1. Ta-W-Mn compound Ta₃WMn₂ [#123]: MACE-MPA-0 (machine-learned potential) heat of formation -0.20 eV atom⁻¹
2. hafnium antimonide Hf₅Sb₃ [#69], neutral antisite antimony on the hafnium sublattice (4-fold site), calculated in a cell of 32 atoms: PBEsol electronic density of states near the Fermi level (within about 0.4 eV) 0.473 states/eV per atom
3. strontium vanadium nickel arsenide SrVNiAs₂ [#119], neutral missing vanadium atom, 25-atom supercell, referenced to the pure elements: r2SCAN formation enthalpy 1.23 eV
4. hafnium zirconium sulfide HfZr₂S₆ [#164], (11-20) facet, 4.7 Å thick film: HSE06 VBM depth below vacuum 5.66 eV
5. Ti2IrRh [Cmcm], (001) surface, 8.5 Å film: PBEsol surface energy σ 2.37 J/m^2
6. Ni-Fe compound Ni₃Fe [#129], (100) facet, 7.3 Å thick film: r2SCAN+rVV10 magnetization M 1.29 μB/atom
7. Mg-Y-Pd compound Mg₃YPd₄ [#123], neutral missing palladium atom, calculated in a cell of 32 atoms: SCAN electronic density of states near the Fermi level (within about 0.4 eV) 0.383 states/eV per atom
8. Sn₃SeTe₂ [#164], (11-20) facet, 8.7 Å thick film: revTPSS (remark: doubtful: it includes the strain energy of another functional's geometry) surface energy σ 0.27 J/m^2
9. sodium cadmium phosphide NaCd₄P₃ [#166], (11-20) facet, 6.5 Å thick film: HSE06 VBM depth below vacuum 4.97 eV
10. ordered Cd₀.₈₇₅Zn₀.₁₂₅S [#44], thallium replacing cadmium (site 3 of 4), 1 of 14 replaced: HSE06 calculated energy separation between the highest filled and lowest empty states 0.000 eV
11. palladium telluride Pd₂₀Te₇ [#148], zinc replacing palladium (site 3 of 4), 1 of 20 replaced: r2SCAN substitution energy E_sub 0.06 eV
12. ordered NiGa₀.₈Al₀.₂ [#123], (110) facet, 4.1 Å thick film: HSEsol calculated band gap Eg 0.00 eV
13. Sc-Ti compound ScTi₃ [#59], (001) facet, 15.7 Å thick film: GAM electronic density of states near the Fermi level (within about 0.2 eV) 1.429 states/eV per atom
14. ordered Mg₀.₂₅Cd₀.₅Zn₀.₂₅Te [#111]: HSE06 length of lattice vector a 6.438 Å, lattice parameter c 6.417 Å, density ρ 5.151 g/cm^3, mean nearest-neighbor separation 2.735 Å, average nearest-neighbor distance around Te (CN = 4) 2.786 Å
15. AuSrSbTe₃ [#11], (010) facet, 8.8 Å thick film: HSE06 calculated Eg^dir 1.380 eV
16. ZrV2SnSe8 [C2]: r2SCAN+D3(BJ) mean layer spacing 6.052 Å
17. Sc4PdGa3 [Pmm2], neutral Sc vacancy (next to 3 Ga and 4 Pd), 32-atom cell, from the pure elements: LDA (remark: doubtful: it includes the strain energy of another functional's geometry) formation enthalpy 3.49 eV
18. ordered Ge₀.₇₅Si₀.₂₅ [#25], (010) facet, H-capped slab of thickness 13.0 Å: r2SCAN calculated Eg^dir 0.698 eV
19. Ta-Nb-W compound Ta₂NbW₃ [#65], (010) facet, 20.4 Å thick film: HSE12 electronic density of states near the Fermi level (within about 0.2 eV) 0.647 states/eV per atom
20. SnSi₁₀C [#6], gallium replacing silicon (site 10 of 10), 1 of 40 replaced: AM05 (remark: doubtful: it includes the strain energy of another functional's geometry) substitution energy E_sub 0.51 eV
21. CdGeP₂ chalcopyrite, hafnium replacing cadmium, 1 of 16 replaced: r2SCAN calculated max. energy gap near EF 0.727 eV, calculated energy separation between the highest filled and lowest empty states 0.242 eV; vs measured: undoped CdGeP2 (I-42d): band gap 1.8 eV
22. phi-Al₁₀Mn₃: AM05 (remark: doubtful: it includes the strain energy of another functional's geometry) heat of formation -0.23 eV atom⁻¹
23. ordered Rb₀.₅K₃.₅HClBr₂ [#8]: PET-OMat-S (machine-learned potential) B0 13 GPa
24. BaPtTeO6 [P312], (11-20) surface, 10.5 Å film: r2SCAN+rVV10 (remark: doubtful: the cells may differ in a second way, such as a distortion that only some of them made, so their differences needn't come from the stated change) electron affinity χ 4.62 eV
25. LiCl [F-43m], neutral Li vacancy, 54-atom cell: PBEsol total spin moment per cell 1 μ_B, largest local spin magnetic moment μ_spin 0.151 μ_B
26. Ni5PdFe2 [I4/mmm]: EAM (force field) VRH shear modulus G 61.54 GPa, modulus of elasticity (Hill average) 162.3 GPa, largest normal-mode wavenumber at the simulation cell's Brillouin-zone center 301.6 cm⁻¹, Ni₃Fe–Pd₃Fe mixing energy (Pm-3m endmembers as reference) 32.18 meV/atom, Poisson's ratio νH in the Hill approximation 0.318, vL (polycrystal) 5.044 km/s
27. Sr2RuH6 [Fm-3m], (111) surface, 13.0 Å film: PBEsol electron affinity χ 1.22 eV
28. W-Ta-Nb compound WTa₂Nb₄ [#12]: PET-MAD-S 1.6 (machine-learned potential) volume per atom 17.8 Å³/atom
29. β-Nb₂C [#162], (10-10) facet, 15.6 Å thick film: PBEsol electronic density of states near the Fermi level (within about 0.2 eV) 0.544 states/eV per atom
30. hafnium zirconium niobium nitride HfZr₂NbN₄ [#160]: MACE-MPA-0 (machine-learned potential) elastic tensor component C44 148.4 GPa, Poisson's ratio νH in the Hill approximation 0.312, vL (polycrystal) 6.871 km/s, transverse sound velocity vt of the polycrystalline aggregate 3.592 km/s, θD from elastic constants 525.6 K
31. niobium sulfide NbS [#156]: BEEF-vdW electronic density of states near the Fermi level (within about 0.4 eV) 0.618 states/eV per atom
32. Cd2GeAs4 [Pnma], Ga substituting for Ge, 1 in 4: SevenNet-l3i5 (machine-learned potential) substitution energy E_sub -0.26 eV